We ran r2SCAN+rVV10 on P3121 BeF2(10-11) on F-43m AlAs(110) and found that its work of separation is 0.644 J/m², its shortest distance across is 1.81 Å and its interface dipole is 0.740 eV.
When the Ba0.5Ca0.5Hf0.25Sn0.75O3–La0.5Y0.5ScO3 heterointerface on a (001) Ba0.5Pb0.5TiO3 substrate is calculated with a dielectric-dependent hybrid+SOC (remark: this method failed a lab check: barrier for electrons), the electron barrier from the first layer into the second is 1.86 eV.